Computed values

Task: estimate the r²SCAN+rVV10 result for hexagonal BO3Tl3 (P63/m, hexagonal).
Answer: enthalpy of formation -1.46 eV/atom

Q: What does r²SCAN give for monoclinic GeSr4Zn3 (C2/m, monoclinic)?
A: The average volume per atom is 30.8 Å³/atom.

Task: estimate the r²SCAN+U result for monoclinic Cu3GaNa4O8 (P2/m, monoclinic).
Answer: average volume per atom 10.9 Å³/atom

Task: estimate the Boltzmann equation in PET-MAD, on a structure that the potential relaxed and DFT didn't result for cubic In4S4Sn (Pa-3, cubic) (temperature: 300).
Answer: average κ_L at 300 K (MLIP, BTE) 3.30 W/m-K, largest eigenvalue of the κ_l tensor at 300 K (MLIP + BTE) 3.30 W/m-K, lattice contribution to the thermal conductivity at 300 K, minimized over direction (Boltzmann equation, ML interatomic potential) 3.30 W/m-K, ratio of largest to smallest principal lattice thermal conductivity at 300 K from the phonon Boltzmann equation with a machine-learnt potential 1.00, MLIP-BTE average κ_lat at 300 K with no isotope scattering 3.30 W/m-K and average phonon linewidth-to-frequency ratio at 300 K from the Boltzmann transport equation with a machine-learned interatomic potential 1.18 %

Task: estimate the HSEsol result for Sr2OTe (P4/nmm).
Answer: theoretical direct band gap 1.96 eV, theoretical band gap in the presence of spin-orbit coupling 1.87 eV, mass per unit volume 4.39 g/cc and formation energy with respect to competing phases 259 meV per atom

Q: What does r²SCAN+D4 give for orthorhombic AsAuS (Pca21, orthorhombic)?
A: The net magnetic moment μ is 0.00 Bohr magnetons per atom.

Q: What does r²SCAN give for AlLuO3 perovskite?
A: The highest principal lattice thermal conductivity (LTC) at 300 K from an r2SCAN phonon BTE calculation is 11.47 W/m-K.

Task: estimate the vdW-DF-cx result for trigonal Br3Os2Th4 (P-3m1, trigonal).
Answer: net magnetic moment μ 0.00 Bohr magnetons per atom

Q: What does r²SCAN give for orthorhombic N2SiY3 (Pmma, orthorhombic) (no spin)?
A: The mass per unit volume is 5.06 g/cc, the cohesive energy is 5.90 eV/atom and the total density of states (TDOS) at E_F is 0.229 per eV per atom.

Q: What does r²SCAN give for Zr6ZnSb2 (P-62m)?
A: The enthalpy of formation is -0.62 eV/atom.

Q: What does Meep, on r²SCAN with the gap of HSE06 give for Sr-hardystonite (O7Si2Sr2Zn)?
A: The polarization extinction ratio (PER) of the wire grid at 193 nm is 0.4 dB and the TM transmittance of the wire-grid polarizer at 193 nm is 94 %.

Q: What does r²SCAN give for orthorhombic N3VZn2 (Cmc21, orthorhombic)?
A: The highest principal lattice thermal conductivity (LTC) at 300 K from an r2SCAN phonon BTE calculation is 28.62 W/m-K and the relative increase in r²SCAN κ_lat at T = 300 K on removing phonon-isotope scattering is 3.6 %.

Q: What does r²SCAN give for orthorhombic AgGaS3Zn (C222, orthorhombic)?
A: The average volume per atom is 20.8 Å³/atom.

Task: estimate the r²SCAN+rVV10 result for tetragonal CN2Zn (I-42d, tetragonal).
Answer: enthalpy of formation -0.17 eV/atom

Q: What does Boltzmann equation in r²SCAN give for tetragonal Al2SiTe (I-42d, tetragonal)?
A: The κ_L anisotropy (max/min) at 300 K from the r²SCAN phonon BTE is 1.09, the minimum principal component of κ_ph(300 K) from the BTE at the r²SCAN level is 14.72 W/m-K, the mean phonon Γ/ω (r2SCAN, 300 K) is 0.7 % and the average lattice thermal conductivity at 300 K from the Boltzmann transport equation with r2SCAN is 15.63 W/m-K.

Q: What does r²SCAN give for orthorhombic In3Mg3Y2 (Pmmm, orthorhombic)?
A: The enthalpy of formation is -0.43 eV/atom.